Computed values

Compound; Space group; Case; Method; Result; experimental value
Sn₉C; R3m; -; vdW-DF3-opt1; volume 31.3 Å³ per atom; -
HfS; I4₁md; (001) plane strained biaxially by -1%; DFT-r2SCAN; lowest zone-centre optic mode frequency (negative when imaginary) 126.3 1/cm; -
Ba3Ca2Bi2O2; P-4m2; -; HSE12s; volume 30.4 Å³ per atom; -
MnTe; Cmc2₁; +0.8% uniaxial deformation along [100]; DFT (LDA); maximum spin magnetic moment on a single atom 4.476 μB; unstrained MnTe (NiAs type, P63/mmc): ordered moment = 5 μB (for Mn)